Task: estimate the rev-vdW-DF2 result for ReVS2Te2 (P-6m2, #187) (remark: doubtful: it includes the strain energy of another functional's geometry).
Answer: energy of formation -0.34 eV per atom

Q: What does r2SCAN+D3(BJ) give for MnC2O6 (P21/c) (no spin)?
A: The lattice constant a is 4.710 Å, the lattice constant b is 6.541 Å, the lattice constant c is 7.871 Å, the density is 2.456 g/cm³ and the mean distance to the nearest neighbour is 1.346 Å.

Task: estimate the DFT-PBEsol result for a sheet of AlFeP2S6 (+2.4% uniaxial strain along a shortest lattice vector, other dimensions held).
Answer: largest spin moment on one atom 2.693 μB, energy relative to the unstrained cell 3.982 meV/atom and uniaxial stress, positive in tension 1.873 N/m

Q: What does Tersoff (force field) give for ordered Si<sub>0.5</sub>Ge<sub>0.5</sub> (No. 44)?
A: The elastic Debye temperature is 449.8 K.

Task: estimate the MACE-MPA-0 (machine-learned potential) result for Al<sub>3</sub>NSb<sub>2</sub> (No. 156) (remark: doubtful: it relaxed to a cell whose proportions differ from the given one's by over 8%).
Answer: volume 21.7 Å³ per atom

Q: What does DFT-r2SCAN give for TiSiO<sub>4</sub> (No. 12) (+1.5% [010] uniaxial strain)?
A: The lattice constant a is 9.521 Å, the lattice constant b is 3.756 Å, the lattice constant c is 7.261 Å, the density is 3.853 g/cm³, the mean distance to the nearest neighbour is 1.809 Å and the shortest distance from Ti to its first shell of neighbours is 1.902 Å.

Task: estimate the DFT-PBEsol result for a sheet of InCr2FeO4I4 (remark: not the ground state; doubtful).
Answer: work function 5.11 eV

Q: What does rev-vdW-DF2 give for ordered Y<sub>5</sub>Ge<sub>1.5</sub>Si<sub>1.5</sub> (No. 189)?
A: The calculated band gap is 0.00 eV.

Q: What does PET-OMat-S (machine-learned potential) give for PbLaLiP<sub>2</sub> (No. 47)?
A: The lowest optical phonon at the zone centre (negative if imaginary) is -39.71 cm⁻¹.

Task: estimate the CHGNet 0.3.0 (machine-learned potential) result for BaMgVO4 (I4mm).
Answer: volume 14.7 Å³ per atom

Q: What does DFT-PBEsol give for ordered Sn<sub>0.1</sub>Si<sub>0.4</sub>Ge<sub>0.5</sub> (No. 82)?
A: The calculated band gap is 0.48 eV.

Task: estimate the DFT-PBEsol result for ordered Sn<sub>0.5</sub>Ge<sub>0.5</sub>O<sub>2</sub> (No. 14) ((001) biaxial strain, ε = -0.8%) (remark: without LO-TO splitting).
Answer: top optical phonon 718 cm⁻¹

Q: What does PET-MAD-S 1.6 (machine-learned potential) give for ScSb<sub>2</sub>S<sub>4</sub>I (No. 123) (remark: without LO-TO splitting)?
A: The top optical phonon is 280 cm⁻¹.

Q: What does DFT-PBEsol give for TiZrHfSiO<sub>8</sub> (No. 119) ((001) biaxial strain, ε = +1.6%)?
A: The calculated smallest direct gap is 3.609 eV.

Q: What does DFT (LDA) give for SrPdGa3 (Cmcm)?
A: The density of states within about 0.2 eV of the Fermi level is 0.316 states/eV per atom.

Task: estimate the DFT (LDA) result for γ-Ge<sub>3</sub>N<sub>4</sub> (No. 227).
Answer: volume 9.8 Å³ per atom